DFT results

Calculations on an O atom (bonded to 1 In and 2 Ga; 2.96 Å from the defect) at an O vacancy holding one H (charge -1; as H on metal; the missing O was bonded to 3 In and 1 Ga; nearest metals Ga at 1.9 Å, In at 2.4 Å, In at 2.6 Å, In at 2.7 Å and In at 3.1 Å) in amorphous oxide of In and Ga in the atomic ratio 1:1 with HSE06 on r2SCAN geometries (remark: such values missed their lab check; a learned potential made the glass; it may ionize in a larger cell; metals trap two of the electrons, and in HSE06 such forms are almost never as stable as charge +1; includes a lasting rearrangement of the glass) yield a nuclear quadrupole coupling constant C_Q of ¹⁷O of 4.81 MHz.
With RPBE//rev-vdW-DF2, we obtain for the reaction Al(N(CH3)2)2(acac)* → Al(N(CH3)2)2* + acac* on Al-terminated NiAl(100) (acac: acetylacetonate) (remark: this method puts whole depositions too far uphill) a reaction energy with each species adsorbed separately of -0.14 eV.
With HSE06 + one-dimensional multiphonon theory, we obtain for interstitial Pt in α-Al2O3 (R-3c) (net spin 0 μB at charge +2 and 1 μB at charge +1) (remark: other routes probably dominate; such values missed their lab check badly, and real capture can be far faster) a direct multiphonon hole capture cross-section at 450 K, charge state +1 of 1.9e-23 cm² and a direct multiphonon rate coefficient for hole capture at room temperature into the defect with initial charge q = +1 of 8.5e-18 cm³/s.
Calculations on the ligand transfer F* + CH3COCl → Cl* + CH3COF, which hands Cl to a top Zr atom (originally bonded to 6 F) on beta-ZrF4 (100) (surface area of 1.54 nm² per cell) with rev-vdW-DF2//r2SCAN+rVV10 (remark: r2SCAN+rVV10 missed its lab check on barriers; a higher saddle may lie on the way; a lower path may exist) yield a ΔE‡ relative to the adsorbed state of 0.96 eV, an energy of the transition state relative to the isolated reactants of -0.07 eV, a barrier for the reverse step, starting from the adsorbed products of 0.09 eV and a max_(i<j) (E_j − E_i) along the reaction path, including desorption of 1.20 eV.